DFT results

r2SCAN meta-GGA predicts that rhombohedral KAsO2NH (No. 148) has a bulk modulus B0 of 31 GPa.
DFT (PBEsol) gives tetragonal Cu4La (No. 119) a formation energy of -0.13 eV per atom.
r2SCAN meta-GGA gives a (20-1) slab of monoclinic AlInTe3 (No. 9) a specific surface energy of 0.37 J/m2.
r2SCAN meta-GGA predicts that a (101) slab of orthorhombic CoVZr (No. 38) has a specific surface energy of 2.39 J/m2.
r2SCAN+rVV10 gives tetragonal Nb21S8 (No. 87) a net magnetic moment μ of 0.00 μB per atom.
HSE06 hybrid DFT gives tetragonal AlNaH4 (No. 88) a calculated bandgap of 5.82 eV.
r2SCAN+rVV10 predicts that a (112) slab of tetragonal SnBeAg2S4 (No. 121) (remark: may be polar) has a specific surface energy of 0.62 J/m2.
r2SCANh predicts that triclinic In7Bi17O36 (No. 1) (spin-restricted) has a volume of 16.2 Å3/atom.
r2SCAN meta-GGA predicts that rhombohedral Co5Sr6O15 (No. 155) has a volumetric mass density of 5.49 g cm⁻³, an E_compound − E_competing phases of -1 meV atom⁻¹, an atomization energy per atom of 5.14 eV per atom and a N(EF) of 0.26 per eV per atom.
r2SCANh gives triclinic Ti7ZrPb24O40 (No. 1) a volume of 18.2 Å3/atom.
r2SCAN meta-GGA predicts that tetragonal AlAgPd2 (No. 139) has a volume of 15.1 Å3/atom.
r2SCAN meta-GGA predicts that RbZr4S8 (R-3m) has a net magnetic moment μ of 0.00 μB per atom.
r2SCANh gives triclinic MoBa15P48 (No. 1) a calculated bandgap of 1.15 eV.
r2SCAN+rVV10 gives triclinic Ti4GeSi7 (No. 2) a formation energy of -0.55 eV per atom.
a search for surface states (r2SCAN) gives thortveitite-type Sc2Ge2O7 (No. 12) a calculated combined extension of occupied and unoccupied surface states into the gap of 0.40 eV, a calculated band gap narrowing due to occupied surface states of 0.40 eV and a calculated extension of empty surface states into the gap from the conduction band edge of 0.00 eV.
r2SCAN meta-GGA gives a (0001) slab of hexagonal Al3Zr7C9 (No. 194) a specific surface energy of 1.82 J/m2.